First-principles data

Crystal  Case  Method  Remark  Result
amorphous SiO2 with 4.1 OH per nm²  reaction O-H* + Ru(chd)(CO)3 → O-Ru(CO)3(chd·H)* (Ru(chd)(CO)3 = tricarbonyl(1,3-cyclohexadiene)ruthenium) at a full inhibitor layer of acetic acid (bound by AcOH + OH* → C2H3O2* + H2O; 3.4 per nm²), 1.45 nm² cell  HSE06-D3(BJ)//r²SCAN+rVV10  not checked against measurements; one patch of a glass that a learned potential made; the slab has a lower form  transition-state energy (relative to the separated reactants) 2.61 eV; activation barrier (from the adsorbed state) 3.35 eV; shift of the transition-state energy by the inhibitor (inhibited less uninhibited surface, each at its best site) 2.74 eV; reaction energy (from the separated reactants to the adsorbed products) 1.46 eV
clean Ru(0001)  reaction [C6H17NSi2]H* + Hf(NMe2)4 → [C6H17NSi2]Hf(NMe2)3* + HNMe2 (Hf(NMe2)4 = tetrakis(dimethylamido)hafnium) at a full inhibitor layer of hexamethyldisilazane (bound by SiMe3(NHSiMe3) → Si2C6H18N* + ½ H2; 1.9 per nm²), 1.57 nm² supercell  rev-vdW-DF2//r²SCAN+rVV10  not checked against measurements; other bonds change too  transition-state energy (relative to the separated reactants) 0.00 eV; activation barrier (from the adsorbed state) 0.53 eV; reaction energy (from the separated reactants to the adsorbed products) -0.81 eV; reaction energy (from the separated reactants to the separated products) -0.20 eV